DFT results

Si(110) with a single hydrogen atom chemisorbed on each first-layer silicon atom, etch step I2(g) → I (on a further Si) + I (on a further Si), with the surface's Si-Si parted, and Si-H formed (the first reaction of I2 near the Si-Si back bond of (*Si)(*SiH)2SiI), 1.25 nm² cell / r2SCAN+rVV10 (remark: its k-points omit Γ, so the gap may be too wide) / highest occupied orbital energy of the initial slab on the absolute vacuum scale -5.46 eV / lowest unoccupied level of the slab relative to the vacuum level before reaction -3.39 eV
α-cristobalite SiO2(101) with a single-silanol density of 4.9 nm⁻², reaction O-H* + SiCl4 + pyridine → O-SiCl3* + pyridine·HCl (first ligand exchange), 1.63 nm² cell / r2SCAN+rVV10 / top of the slab's occupied states referenced to vacuum before the step -8.31 eV / slab LUMO energy relative to vacuum before the reaction step -1.59 eV / highest occupied level of the slab relative to the vacuum level after the reaction and removal of any gaseous product -8.10 eV / slab LUMO energy relative to vacuum after the reaction step (any gaseous product removed) -1.59 eV